First-principles data

Crystal & System & Method & Remark & Quadrupole coupling C_Q of ¹⁷O [MHz] \\
\hline
am-InGaZnO$_{4}$ & O atom (bonded to 1 In and 2 Ga; 3.28 Å from the defect) at an O vacancy (charge +2; the missing O was bonded to 1 Ga and 3 Zn; nearest metals Zn at 2.1 Å, Zn at 2.1 Å, Ga at 2.1 Å, Zn at 2.3 Å and Ga at 3.1 Å) & LAK on r²SCAN geometries & such values missed their lab check; a learned potential made the glass & 3.72 \\